* ordered GaAs0.75P0.25 [P-43m], gap: own, wavelength: 589, thickness: 500: PBE with spin-orbit coupling calculated Eg^dir − Eg (with SOC) 0.00 eV, calculated SOC-included offset of the absorption edge above Eg 0.09 eV, spread of the absorption onset energy E_onset between polarisations (with SOC) 0.00 eV, absorption coefficient α at λ = 589 nm (SOC included) 5.37 per μm, maximum theoretical photovoltaic efficiency of a 500 nm thick absorber layer including spin-orbit coupling 29.5 %, refractive index at 589 nm including spin-orbit coupling 3.98